Calculated properties

At the r2SCAN+rVV10 on rescaled rev-vdW-DF2 geometries level, Al/Sc-terminated Al3Sc(111) with one Sc atom 2.6 Å below the surface replaced by Ta (remark: the same calculation in rev-vdW-DF2 missed its lab check on pure metals) shows a substitutional energy of Ta at the Sc site (μ_Ta and μ_Sc from the pure solids) of 0.69 eV and a segregation energy relative to the equivalent site 4.9 Å below the surface (negative if this site is favored) of -0.18 eV.
According to RPBE on rescaled rev-vdW-DF2 geometries, W in place of one Ti atom in the top plane of the Ti(0001) surface (remark: the same calculation in rev-vdW-DF2 missed its lab check on pure metals; magnetic, but relaxed without spin) has a substitutional energy of W at the Ti site (μ_W and μ_Ti from the pure solids) of 0.61 eV.
According to RPBE on rescaled rev-vdW-DF2 geometries, Ti in place of one W atom 4.6 Å below the W(100) surface (remark: the same calculation in rev-vdW-DF2 missed its lab check on pure metals) has a substitutional energy of Ti at the W site (μ_Ti and μ_W from the pure solids) of -0.41 eV.
At the rev-vdW-DF2 level, Ni/Si-terminated NiSi(111) with one Si atom 4.9 Å below the surface replaced by H (axes b < a < c, H sits at the side of the vacancy, whose formation is included) (remark: this method missed its lab check on pure metals) shows a substitution energy (H taken from gaseous ½ H2, Si returned to solid Si) of 1.67 eV.
At the r2SCAN+rVV10 on rescaled rev-vdW-DF2 geometries level, Pt in place of one Rh atom 2.3 Å below the Al/Rh-terminated RhAl(110) surface (remark: the same calculation in rev-vdW-DF2 missed its lab check on pure metals) shows a substitutional energy of Pt at the Rh site (μ_Pt and μ_Rh from the pure solids) of 0.10 eV and a segregation energy relative to the equivalent site 4.3 Å below the surface (negative if this site is favored) of -0.21 eV.
According to RPBE on rescaled rev-vdW-DF2 geometries, Sn in place of one Si atom in the top plane of the Si-terminated CoSi2(111) surface (remark: the same calculation in rev-vdW-DF2 missed its lab check on pure metals; the thin clean slab is slightly more stable with its upper planes slid) has an E_sub (Sn replacing Si, solid α-Sn and solid Si references) of 0.01 eV and a segregation energy relative to the equivalent site 6.1 Å below the surface (negative if this site is favored) of -1.79 eV.
At the BEEF-vdW on rescaled rev-vdW-DF2 geometries level, In-doped Mo(100) (one substitutional In in the topmost layer) (remark: the same calculation in rev-vdW-DF2 missed its lab check on pure metals) shows an E_form(In_Mo) with respect to InH3(g) − 3/2 H2(g) and solid Mo of -3.57 eV and a segregation energy relative to the equivalent site 4.6 Å below the surface (negative if this site is favored) of -3.00 eV.
At the r2SCAN+rVV10 on rescaled rev-vdW-DF2 geometries level, molybdenum incorporated substitutionally at one site in the highest atomic plane of the stepped rhodium (211) surface (remark: the same calculation in rev-vdW-DF2 missed its lab check on pure metals; the slab may have a lower magnetic state) shows a substitutional energy of Mo at the Rh site (μ_Mo and μ_Rh from the pure solids) of -0.21 eV and a segregation energy relative to the equivalent site 4.5 Å below the surface (negative if this site is favored) of 0.63 eV.
According to BEEF-vdW on rescaled rev-vdW-DF2 geometries, Ni in place of one Si atom 0.4 Å below the Si-terminated TaSi2(10-12) surface (remark: the same calculation in rev-vdW-DF2 missed its lab check on pure metals) has a substitutional incorporation energy of Ni from its ferromagnetic elemental solid, with the displaced Si placed in solid Si of 1.04 eV and a segregation energy relative to the equivalent site 4.2 Å below the surface (negative if this site is favored) of 0.02 eV.
At the RPBE on rescaled rev-vdW-DF2 geometries level, O in place of one Si atom 2.5 Å below the Si-terminated tetragonal MoSi2(112) surface (remark: the same calculation in rev-vdW-DF2 missed its lab check on pure metals; metastable, as a structure with a displaced host atom lies over 1 eV lower) shows a substitutional formation energy E_f (μ_O from gaseous H2O minus H2, μ_Si from bulk solid Si) of 3.53 eV and a segregation energy relative to the equivalent site 4.4 Å below the surface (negative if this site is favored) of -0.34 eV.
According to r2SCAN+rVV10 on rescaled rev-vdW-DF2 geometries, N-doped Ru(0001) (one substitutional N in the topmost layer) (N relaxes off the site) (remark: the same calculation in rev-vdW-DF2 missed its lab check on pure metals; metastable, as the impurity lies lower away from the site) has an E_form(N_Ru) with respect to NH3(g) − 3/2 H2(g) and solid Ru of 1.83 eV and a segregation energy relative to the equivalent site 4.2 Å below the surface (negative if this site is favored) of -2.48 eV.
According to RPBE on rescaled rev-vdW-DF2 geometries, Ti in place of one Pd atom 3.9 Å below the Pd(100) surface (remark: the same calculation in rev-vdW-DF2 missed its lab check on pure metals) has a substitutional energy of Ti at the Pd site (μ_Ti and μ_Pd from the pure solids) of -3.22 eV.
According to rev-vdW-DF2, Br in place of one Ir atom 1.8 Å below the Ir(100) surface (Br relaxes off the site) (remark: this method missed its lab check on pure metals; the real surface reconstructs, unlike this one; metastable, as the impurity lies over 1 eV lower away from the site) has a substitution energy of Br for Ir (Br referenced to gas-phase HBr minus ½ H2, Ir to solid Ir) of 3.91 eV and a segregation energy relative to the equivalent site 3.8 Å below the surface (negative if this site is favored) of -0.77 eV.
According to r2SCAN+rVV10 on rescaled rev-vdW-DF2 geometries, F in place of one Cu atom 1.0 Å below the Al-terminated θ-CuAl2(001) surface (F relaxes off the site) (remark: the same calculation in rev-vdW-DF2 missed its lab check on pure metals) has a substitution energy of F for Cu (F referenced to gas-phase HF minus ½ H2, Cu to solid Cu) of -0.69 eV and a segregation energy relative to the equivalent site 3.5 Å below the surface (negative if this site is favored) of -1.57 eV.
At the r2SCAN+rVV10 on rescaled rev-vdW-DF2 geometries level, Ni in place of one Pt atom 1.0 Å below the Si-terminated PtSi(011) surface (axes b < a < c) (remark: the same calculation in rev-vdW-DF2 missed its lab check on pure metals) shows a substitutional incorporation energy of Ni from its ferromagnetic elemental solid, with the displaced Pt placed in solid Pt of 0.67 eV and a segregation energy relative to the equivalent site 4.0 Å below the surface (negative if this site is favored) of 0.25 eV.
At the RPBE on rescaled rev-vdW-DF2 geometries level, Al in place of one Mo atom 2.4 Å below the Si-terminated Mo3Si(110) surface (remark: the same calculation in rev-vdW-DF2 missed its lab check on pure metals) shows a substitutional energy of Al at the Mo site (μ_Al and μ_Mo from the pure solids) of 0.65 eV and a segregation energy relative to the equivalent site 4.1 Å below the surface (negative if this site is favored) of -0.05 eV.
At the BEEF-vdW on rescaled rev-vdW-DF2 geometries level, Mn substituting for one Ta atom at a depth of 4.6 Å in Ta(110) (remark: the same calculation in rev-vdW-DF2 missed its lab check on pure metals; a lower magnetic state may have been missed) shows an energy of substituting a free manganese atom for tantalum, with the removed atom going to solid tantalum of -3.37 eV.
According to rev-vdW-DF2, Hf in place of one Cu atom 5.4 Å below the Cu(100) surface (remark: this method missed its lab check on pure metals) has a substitutional energy of Hf at the Cu site (μ_Hf and μ_Cu from the pure solids) of 0.13 eV.
At the BEEF-vdW on rescaled rev-vdW-DF2 geometries level, Sn in place of one Si atom in the top plane of the Si-terminated C54-TiSi2(111) surface (axes a < b < c) (remark: the same calculation in rev-vdW-DF2 missed its lab check on pure metals; the clean surface is partly reconstructed) shows an E_sub (Sn replacing Si, solid α-Sn and solid Si references) of -0.25 eV and a segregation energy relative to the equivalent site 4.4 Å below the surface (negative if this site is favored) of -1.77 eV.
According to rev-vdW-DF2, substitutional Zn at the Ta site 1.3 Å below the Al-terminated Al3Ta(110) surface (Zn relaxes off the site) (remark: this method missed its lab check on pure metals) has a substitutional energy of Zn at the Ta site (μ_Zn and μ_Ta from the pure solids) of 1.29 eV and a segregation energy relative to the equivalent site 4.0 Å below the surface (negative if this site is favored) of -0.49 eV.
At the rev-vdW-DF2 level, S substituting for one Al atom at a depth of 2.2 Å in Al/Ir-terminated IrAl(110) (remark: this method missed its lab check on pure metals) shows a substitutional formation energy E_f (μ_S from gaseous H2S minus H2, μ_Al from bulk solid Al) of 3.29 eV and a segregation energy relative to the equivalent site 4.4 Å below the surface (negative if this site is favored) of -0.78 eV.
According to rev-vdW-DF2, Ta in place of one Ni atom 2.1 Å below the Al/Ni-terminated NiAl(110) surface (remark: this method missed its lab check on pure metals) has an incorporation energy of Ta in place of Ni with respect to crystalline Ta and ferromagnetic crystalline Ni of 2.40 eV and a segregation energy relative to the equivalent site 4.2 Å below the surface (negative if this site is favored) of -0.21 eV.
At the BEEF-vdW on rescaled rev-vdW-DF2 geometries level, Ta in place of one Si atom in the top plane of the Co/Si-terminated CoSi(100) surface (remark: the same calculation in rev-vdW-DF2 missed its lab check on pure metals; the clean slab may be magnetic) shows a substitutional energy of Ta at the Si site (μ_Ta and μ_Si from the pure solids) of 1.19 eV.
At the r2SCAN level, substitutional Nb on the Ta site in amorphous Ru50Ta50 (mean over sites) (remark: not checked against measurements; a learned potential made the glass; only 2 sites gave a value) shows a substitutional formation energy referenced to bulk Nb and bulk Ta of 0.05 eV.